Simulation summary

SG4 run on Al1 Au2 Ca1 [#166], Zr_Ca, 1/8 substitution finished: density of states within about 0.4 eV of the Fermi energy = 0.459 states/eV per atom
PET-OMat-S (machine-learned potential) run on NaCl-type SnAs(110) slab, thickness t = 16.2 Å finished: surface energy per unit area = 0.39 J/m2
BEEF-vdW run on Ru1 Sc2 Zn4 [#129], Cu_Zn, 1/16 substitution finished: density of states within about 0.4 eV of the Fermi energy = 0.422 states/eV per atom
HSE06 run on CsCdInP2 [C2/m], (100) surface, 6.8 Å film finished: calculated min. direct gap = 1.570 eV
PBEsol+SOC run on stannite Cu2CdSiTe4, Ta_Cd, with 20% tantalum (remark: doubtful) finished: cell spin magnetic moment = 0.493 μB, maximum local spin moment = 0.304 μB, magnitude of the largest atomic orbital magnetic moment = 0.168 μB
PBEsol+D3(BJ) run on Cs1 H1 Se1, slab model of the (100) surface, thickness t ≈ 10 Å (ordered-cell indices), Na substitution at the outermost Cs sites finished: calculated Eg = 2.58 eV
mTASK run on ordered Hg0.5Zn0.5Se [#31] (remark: doubtful) finished: harmonic mean of the directional hole effective masses = 0.257 m0
HSE06 run on Ag2CdGeTe2S2 [C2] finished: mean atomic volume = 27.7 A^3/atom
LDA run on Ge5 Si7 [#115], Sn_Si (site 1 of 4), 1/28 substitution finished: substitution energy = 0.35 eV
PBEsol run on Au1 Bi2 In8 [#12] finished: wavenumber of the lowest-lying optical phonon at the Brillouin zone centre (negative if imaginary) = 22.60 cm^-1
PBEsol run on S2 Sc5(110) slab [#15], thickness t = 11.0 Å finished: density of states within about 0.2 eV of the Fermi energy = 1.152 states/eV per atom
MACE-MPA-0 (machine-learned potential) run on Co1 Cu8 [#139] finished: bulk modulus B = 134 GPa